Computed values

* monoclinic Tl3TmSb2Se6 (C2/m): r2SCAN+rVV10 average volume per atom 28.1 Å³/atom
* PdRuBr6 (C2/m): r2SCAN+rVV10 net magnetic moment μ 0.00 μB/atom